Calculated properties

Task: estimate the RPBE on rescaled PBEsol geometries result for the [001]-oriented step edge on the (110) face of ruthenium aluminide (Pm-3m) (unreconstructed, one layer high, from the vicinal (430) surface with terraces 14.7 Å wide, lowest-energy edge termination in PBEsol at midway chemical potentials, whose least coordinated atom is Al with 8 neighbours, with 0.5 more Al atoms per period than the crystal and its terraces would have) (remark: such dipoles came out smaller than the few measured ones).
Answer: step dipole moment per repeat unit (positive when it reduces the work function) 0.187 D

Q: What does RPBE on rescaled PBEsol geometries give for B-steps, running along a close-packed direction with triangular microfacets, on the (111) surface of aluminum (Fm-3m) (unreconstructed, one layer high, from the vicinal (331) surface with terraces 5.7 Å wide) (remark: rough, as it depends on the slab's thickness; such dipoles came out smaller than the few measured ones)?
A: The step dipole moment per repeat unit (positive when it reduces the work function) is 0.005 D.

Task: estimate the PBEsol result for the non-close-packed step running along [1-100] on the (0001) surface of ruthenium (P6_3/mmc) (unreconstructed, one layer high, from the vicinal (1 1 -2 11) surface with terraces 7.4 Å wide, mean of two alternating steps) (remark: such dipoles came out smaller than the few measured ones).
Answer: step dipole moment per repeat unit (positive when it reduces the work function) 0.406 D

Task: estimate the PBEsol result for the [1-10]-oriented step edge on the (110) face of nickel monoaluminide (Pm-3m) (unreconstructed, one layer high, from the vicinal (3 3 -1) surface with terraces 8.6 Å wide, lowest-energy edge termination in PBEsol at midway chemical potentials, whose least coordinated atom is Al with 7 neighbours, with 0.5 more Al atoms per period than the crystal and its terraces would have) (remark: such dipoles came out smaller than the few measured ones).
Answer: step dipole moment per repeat unit (positive when it reduces the work function) 0.212 D

Q: What does RPBE on rescaled PBEsol geometries give for the step along [011] on the (100) surface of TiN (Fm-3m) (unreconstructed, one layer high, from the vicinal (5 -1 1) surface with terraces 7.4 Å wide, second lowest-energy edge termination in PBEsol at midway chemical potentials, whose least coordinated atom is Ti with 3 neighbours, with 0.5 fewer N atoms per period than the crystal and its terraces would have) (remark: such dipoles came out smaller than the few measured ones)?
A: The step dipole moment per repeat unit (positive when it reduces the work function) is -0.214 D.

Task: estimate the PBEsol result for the [001]-oriented step edge on the (110) face of molybdenum disilicide (C11b structure, unreconstructed, one layer high, from the vicinal (210) surface with terraces 6.8 Å wide) (remark: such dipoles came out smaller than the few measured ones).
Answer: step dipole moment per repeat unit (positive when it reduces the work function) -0.594 D

Task: estimate the r2SCAN+rVV10 on rescaled PBEsol geometries result for the non-close-packed step running along [11-2] on the (111) surface of nickel disilicide (fluorite structure, unreconstructed, terrace ending in a whole Si-Ni-Si layer, one layer high, from the vicinal (021) surface with terraces 3.8 Å wide, second lowest-energy edge termination in PBEsol at midway chemical potentials, whose least coordinated atom is Ni with 4 neighbours, with 1 fewer Si atom per period than the crystal and its terraces would have) (remark: rough, as it depends on the slab's thickness; such dipoles came out smaller than the few measured ones).
Answer: step dipole moment per repeat unit (positive when it reduces the work function) 0.119 D

Task: estimate the r2SCAN+rVV10 on rescaled PBEsol geometries result for the non-close-packed step running along [11-2] on the (111) surface of iridium (Fm-3m) (unreconstructed, one layer high, from the vicinal (243) surface with terraces 8.1 Å wide) (remark: such dipoles came out smaller than the few measured ones).
Answer: step dipole moment per repeat unit (positive when it reduces the work function) 0.370 D

Task: estimate the RPBE on rescaled PBEsol geometries result for the [011]-oriented step edge on the (100) face of rhodium metal (Fm-3m) (unreconstructed, one layer high, from the vicinal (7 -1 1) surface with terraces 9.3 Å wide) (remark: such dipoles came out smaller than the few measured ones).
Answer: step dipole moment per repeat unit (positive when it reduces the work function) 0.093 D

Task: estimate the LDA on rescaled PBEsol geometries result for the A-type step on the (111) surface of cobalt disilicide (fluorite structure, unreconstructed, terrace ending in a whole Si-Co-Si layer, one layer high, from the vicinal (223) surface with terraces 15.2 Å wide, lowest-energy edge termination in PBEsol at midway chemical potentials, whose least coordinated atom is Si with 5 neighbours, with 1 more Si atom per period than the crystal and its terraces would have) (remark: such dipoles came out smaller than the few measured ones).
Answer: step dipole moment per repeat unit (positive when it reduces the work function) 0.260 D

Task: estimate the PBEsol result for B-steps, running along a close-packed direction with triangular microfacets, on the (111) surface of copper (Fm-3m) (unreconstructed, one layer high, from the vicinal (331) surface with terraces 5.1 Å wide) (remark: such dipoles came out smaller than the few measured ones).
Answer: step dipole moment per repeat unit (positive when it reduces the work function) 0.139 D

Q: What does r2SCAN+rVV10 on rescaled PBEsol geometries give for the step along [1-11] on the (110) surface of Ta (Im-3m) (unreconstructed, one layer high, from the vicinal (5 4 -1) surface with terraces 12.1 Å wide) (remark: run without spin, though a magnetic state lies lower; such dipoles came out smaller than the few measured ones)?
A: The step dipole moment per repeat unit (positive when it reduces the work function) is 0.407 D.

Task: estimate the LDA on rescaled PBEsol geometries result for the step along [010] on the (100) surface of Mo (Im-3m) (unreconstructed, one layer high, from the vicinal (501) surface with terraces 7.8 Å wide) (remark: such dipoles came out smaller than the few measured ones).
Answer: step dipole moment per repeat unit (positive when it reduces the work function) 0.036 D